monoclinic MnCO3(010) surface (P2/c, #13), 14.3 Å thick film by vdW-DF-C09 (remark: not the ground state) => net magnetization 1.0 μB per atom
monoclinic Na3SbCo2O6 (C2/m, #12) by BLYP => net magnetization 0.5 μB per atom
monoclinic TiTa2Se4 (C2/m, #12) by DFT-HSE06 => net magnetization 0.3 μB per atom
monoclinic IrPtCo6Ni2 (Pm, #6) by DFT (LDA) => net magnetization 1.2 μB per atom
monoclinic Y2Cr2CSi2(100) surface (C2/m, #12), 12.8 Å thick film by DFT-r2SCAN (remark: doubtful) => net magnetization 0.4 μB per atom
rhombohedral Eu2IrPt3 (R-3m, #166) by mBEEF => net magnetization 2.3 μB per atom
tetragonal Co2AuCuN (P4/mmm, #123) by DFT (LDA) => net magnetization 0.4 μB per atom
orthorhombic RuCoNiCu2Al5 (Amm2, #38) by HSE12s => net magnetization 0.1 μB per atom